K5AuAs2 in P63/mmc; r2SCAN+rVV10; electron density of states mass 0.28 m_e; effective density of conduction states at 300 K 3.8e+18 per cm³; distance to the next conduction band 0.71 eV; hole mass 3.4 m_e; hole density of states mass 12 m_e; effective density of valence states at 300 K 1e+21 per cm³